Calculated properties

Task: estimate the PBEsol result for Fe₂NiH [No. 139].
Answer: lowest principal resistivity ρ_min at 300 K (phonon scattering only) 7.34 μΩ·cm, average current spin polarisation with electron–phonon scattering alone 79 %, abs(mean current spin polarization), e–ph scattering only 79 % and maximum current spin polarization in any direction (electron–phonon scattering only) 80 %